## BiPm2Cs3S6 [C2/m, monoclinic]
r2SCAN+rVV10 results
minimum Pm–S interatomic distance: 2.84 Å
minimum Bi–S interatomic distance: 2.85 Å
minimum Cs–S interatomic distance: 3.47 Å

## Zn2Rh5Cr [I4/mmm, tetragonal]
r²SCAN results
avg. spin mag. moment per Cr (own + induced): 1.83 μB

## InSr3N [Pm-3m, cubic]
r2SCAN+rVV10 results
reflectance trough wavelength: 500 nm
dip reflectance: 22 %

## InNi2La [Pmma, orthorhombic]
r²SCAN results
Bader partial charge averaged over La sites: 1.32 e
Bader partial charge averaged over Ni sites: -0.47 e
Bader partial charge averaged over In sites: -0.38 e

## PtCs2ICl3 [Amm2, orthorhombic]
r²SCAN results
r2SCAN band gap without spin-orbit coupling: 1.94 eV

## Yb2O5C [Cmcm, orthorhombic]
r²SCAN results
5d-projected electron count per Yb site in the occupied bands: 1.2
Yb 5d-band center vs. VBM (occupied states): -3.31 eV
4f-projected electron count per Yb site in the occupied bands: 13.1
Yb 4f-band center vs. VBM (occupied states): -1.42 eV
2p-projected electron count per C site in the occupied bands: 1.4
C 2p-band center vs. VBM (occupied states): -7.05 eV

## ZnBiCsTe3 [Cmcm, orthorhombic]
HSE results
computed E_gap: 0.90 eV

## SFMO (Sr2FeMoO6) [C2/m, monoclinic]
r2SCAN+U results
net magnetization: 0.40 Bohr magnetons per atom
lab value: Sr2FeMoO6 (double perovskite, I4/m): saturation moment per atom = 0.3 μB (approximate, low temperature)

## Zr2RhAu3 [P4mm]
r²SCAN results
PDOS(EF) of zirconium 4d orbitals per eV per atom of Zr: 0.75
PDOS(EF) of rhodium 4d orbitals per eV per atom of Rh: 0.64
PDOS(EF) of gold 5d orbitals per eV per atom of Au: 0.053

## PtAg3Cl2F6 [C2/m, monoclinic]
r²SCAN results
PDOS(EF) of silver 4d orbitals per eV per atom of Ag: 0.90
PDOS(EF) of platinum 5d orbitals per eV per atom of Pt: 0.35
PDOS(EF) of chlorine 3p orbitals per eV per atom of Cl: 0.81
PDOS(EF) of fluorine 2p orbitals per eV per atom of F: 0.14

## AlGaCu2Y [P4/nmm, tetragonal]
r²SCAN results
ε2 at 0.5 eV excluding the intraband (Drude) term: 53
ε2 at 0.75 eV excluding the intraband (Drude) term: 35
ε2 at 1 eV excluding the intraband (Drude) term: 24
ε2 at 1.25 eV excluding the intraband (Drude) term: 22
ε2 at 1.5 eV excluding the intraband (Drude) term: 19
ε2 at 2 eV excluding the intraband (Drude) term: 7.1

## UTlTe2Cl [P21/m, monoclinic]
r2SCAN+rVV10 results
Bader partial charge averaged over Tl sites: 0.58 e
Bader partial charge averaged over U sites: 1.89 e
Bader partial charge averaged over Te sites: -0.91 e
Bader partial charge averaged over Cl sites: -0.65 e